First-principles data

formula & case & method & remark & ⁷¹Ga quadrupolar coupling constant C_Q [MHz] \\
\hline
am-InGaZnO4 & Ga atom (bonded to 4 O; 3.31 Å from the defect) at interstitial H (charge +1; as a hydroxyl; nearest metals Zn at 2.3 Å, Zn at 2.3 Å, Zn at 2.6 Å, Zn at 2.6 Å and In at 2.8 Å) & LAK on r2SCAN geometries & such values missed their lab check; a learned potential made the glass; the sign means little, as η is near 1 & -14.2 \\